DFT results

compound, system, theory, remark, vacancy exchange barrier with a neighboring Ti vacancy [eV], "Q − Q_self for the vacancy hop, with Ti as the self-diffusing atom (barrier difference less binding) [eV]"
Na at an Ti site in a-TiB₂, averaged over sites, RPBE on r2SCAN geometries, not checked against measurements; a learned potential made the glass; some hops end in hardly any well; sites were chosen for an easy hop of the host's atom, 0.61, -1.28